Computed values

crystal  symmetry  functional  remark  result
WCo2Pt  I-4m2  r2SCAN meta-GGA  -  maximum atomic magnetic moment μ<sub>max</sub> 1.67 μ_B; saturation magnetic polarisation J<sub>s</sub> 0.58 T; abs((N_↑ − N_↓)/(N_↑ + N_↓)) at E<sub>F</sub> 32 %; energy by which FM order is favored over the best competing order 8 meV per magnetic atom
Ca<sub>3</sub>Fe<sub>2</sub>(SeO<sub>3</sub>)<sub>6</sub>  R-3c  r2SCAN+U  -  maximum atomic magnetic moment μ<sub>max</sub> 4.05 μ_B; saturation magnetic polarisation J<sub>s</sub> 0.00 T; energy by which FM order is favored over the best competing order -3 meV per magnetic atom
MoCo<sub>3</sub>Ni<sub>3</sub>  P2<sub>1</sub>/m  r2SCAN meta-GGA  the magnetic order is undecided  maximum atomic magnetic moment μ<sub>max</sub> 2.01 μ_B; saturation magnetic polarisation J<sub>s</sub> 0.78 T; abs((N_↑ − N_↓)/(N_↑ + N_↓)) at E<sub>F</sub> 26 %; energy by which FM order is favored over the best competing order 0.0 meV per magnetic atom
W<sub>4</sub>Fe<sub>2</sub>Ge  I4/mmm  r2SCAN meta-GGA  the magnetic order is undecided  maximum atomic magnetic moment μ<sub>max</sub> 2.81 μ_B; saturation magnetic polarisation J<sub>s</sub> 0.60 T; abs((N_↑ − N_↓)/(N_↑ + N_↓)) at E<sub>F</sub> 16 %; energy by which FM order is favored over the best competing order 0.0 meV per magnetic atom
BiFe2O5  Pbam  r2SCAN+U  -  maximum atomic magnetic moment μ<sub>max</sub> 3.89 μ_B; saturation magnetic polarisation J<sub>s</sub> 0.00 T; abs((N_↑ − N_↓)/(N_↑ + N_↓)) at E<sub>F</sub> 0.00 %; energy by which FM order is favored over the best competing order -119 meV per magnetic atom
ScGe<sub>3</sub>As<sub>5</sub>  P3m1  r2SCAN+rVV10  the magnetic order is undecided  maximum atomic magnetic moment μ<sub>max</sub> 0.06 μ_B; saturation magnetic polarisation J<sub>s</sub> 0.00 T; abs((N_↑ − N_↓)/(N_↑ + N_↓)) at E<sub>F</sub> 1 %
FeSnSe<sub>3</sub>  C222  HSE06+D3  -  maximum atomic magnetic moment μ<sub>max</sub> 3.43 μ_B; saturation magnetic polarisation J<sub>s</sub> 0.00 T; energy by which FM order is favored over the best competing order -100 meV per magnetic atom
Ni<sub>2</sub>ScNbO<sub>6</sub>  P-1  r2SCAN+U  -  maximum atomic magnetic moment μ<sub>max</sub> 1.67 μ_B; saturation magnetic polarisation J<sub>s</sub> 0.00 T; energy by which FM order is favored over the best competing order -83 meV per magnetic atom